DFT results

compound & space group & case & method & remark & result & experiment \\
\hline
Pd2InF8 & C2/m & - & rMS-RPBEl & doubtful: it includes the strain energy of another functional's geometry & ΔHf -1.47 eV/atom & - \\
MgZn4Se4Te & Imm2 & - & mBEEF & - & ΔHf -0.81 eV/atom & - \\
RbLaO2 & R-3m & on the lattice of KLaO2 & DFT (PBEsol) & - & calculated bandgap 3.20 eV & - \\
LiHgBr3 & C2/m & -0.5% biaxial strain in the (001) plane & rVV10 & - & volume per atom 29.0 Å³/atom & - \\
monoclinic Ca4P2IBr & P2/m, No. 10 & - & PET-MAD-S 1.6 (machine-learned potential) & - & softest optical mode frequency at q = 0 (negative if unstable) 57.05 1/cm & - \\
rhombohedral InSbNAs & R3m, No. 160 & - & HSE06 hybrid DFT & - & calculated bandgap 0.00 eV & - \\
tetragonal Cu3PdPt2 & P4/mmm, No. 123 & - & r2SCAN meta-GGA & - & mass per unit volume 14.20 g/cm³; mean nearest-neighbour distance 2.624 Å; unit-cell parameter a 2.763 Å; unit cell dimension c 10.53 Å; avg. NN distance at the Pd site (12 neighbors) 2.668 Å & - \\
hexagonal MoSc2B6 & P6/mmm, No. 191 & - & r2SCAN meta-GGA & - & ρab (phonon-limited, 300 K) 13.28 μΩ cm; phonon-induced electrical resistivity in the c direction at room temperature 16.40 μΩ cm; electron-phonon interaction constant lambda 0.239; mean free path of electrons at room temperature 22.45 nm & - \\
γ-nickel(II) orthosilicate & - & (110) plane strained biaxially by +1.6%, remaining dimensions unchanged & HSE06 hybrid DFT & - & mean nearest-neighbour distance 1.786 Å; min. Si–1NN distance 1.666 Å; distance from Si to its farthest first-shell neighbor 1.667 Å & - \\
orthorhombic AgCu3Nb6 & Amm2, No. 38 & (010) biaxial strain, ε = -1.5% & BLYP & - & density of states N(E) averaged over approximately EF ± 0.2 eV 0.598 states/eV per atom & - \\
zinc-blende aluminium arsenide & - & -1.5% [110] uniaxial strain & r2SCAN meta-GGA & - & static k value 10.2 & unstrained AlAs (zincblende, F-43m): static permittivity 10.1 (298 K) \\
MgPb2Sn2S5 & Imm2 & - & r2SCAN meta-GGA & - & volume per atom 24.2 Å³/atom & - \\
Pb5GeTe6 & C2/m & - & PET-MAD-S 1.6 (machine-learned potential) & without LO-TO splitting & highest phonon wavenumber at q = 0 (without LO–TO splitting) 111 1/cm & - \\
monoclinic Al4GeO8 & C2/m, No. 12 & -1% [100] uniaxial strain & DSH & - & calculated bandgap 8.03 eV & - \\
PdCuMg2 & P4/mmm & - & rMS-RPBEl & - & ΔHf -0.40 eV/atom & - \\
cubic Cu4RuNb & F-43m, No. 216 & - & MS-B86bl & - & calculated bandgap 0.00 eV & - \\
Li4NBr & R-3m & - & DFT (PBEsol) & - & CBM effective mass 0.39 m₀ & - \\
CdGe2Cl6 & C2/m & - & DFT-LDA & without LO-TO splitting & highest phonon wavenumber at q = 0 (without LO–TO splitting) 257 1/cm & - \\
tetragonal AlIn2Sc & P4/mmm, No. 123 & - & rVV10 & - & volume per atom 21.5 Å³/atom & - \\
tetragonal Zn2AuCaSi & I4mm, No. 107 & uniaxial ε_[100] = -3.6%, ε⊥ = 0 & PET-OMAD-S (machine-learned potential) & - & strain-induced change in total energy 9.032 meV per atom; uniaxial stress σ (positive in tension) -4.480 GPa & - \\
orthorhombic tridymite (SiO2) & C2221 & +1.6% uniaxial strain along [100], other dimensions held & PET-OMAD-S+D3(BJ) (machine-learned potential) & - & strain-induced change in total energy 0.670 meV per atom; uniaxial stress σ (positive in tension) 0.940 GPa & - \\
Li2CdI4 & I-42m & - & DFT (PBEsol) & - & static k value 5.7 & - \\
rhombohedral Al3Ga4PAs6 & R3m, No. 160 & - & optB86b-vdW & doubtful: it includes the strain energy of another functional's geometry & ΔHf -0.40 eV/atom & - \\
tetragonal Ni2FeMgC & P4/mmm, No. 123 & -1% [100] uniaxial strain & r2SCAN meta-GGA & doubtful & softest optical mode frequency at q = 0 (negative if unstable) 141.2 1/cm & - \\